formula & system & method & remark & charge state stable throughout the band gap of amorphous InGaZn$_{4}$O$_{7}$ [e] \\
\hline
interstitial In near the a-HfO$_{2}$/a-InGaZn$_{4}$O$_{7}$ interface & 6.8 Å into the amorphous InGaZn4O7 from interface 1, bonded to 5 O at charge +3 & HISS & one site in one model; shallow levels aren't counted; includes a wider rearrangement of the stack; the defect moves or rebonds away from this site & 3 \\
interstitial Ga near the a-Al$_{2}$O$_{3}$/a-InGaZn$_{4}$O$_{7}$ interface & 1.0 Å deep in a-InGaZn$_{4}$O$_{7}$ from interface 1, 5 O bonded in charge state +3, 3 O + 1 Zn bonded in charge state +1 & HISS & one site in one model; shallow levels aren't counted; includes a wider rearrangement of the stack; the defect moves or rebonds away from this site & 3 \\